Simulation summary

We ran RPBE on S_Co at the Σ3 (112)[1-10] STGB in fluorite-type CoSi2 (0.96 solute atoms/nm²) (remark: not checked against measurements) and found that its most-stable-site segregation energy, bulk CoSi2 same-site reference, negative when bound is -0.41 eV.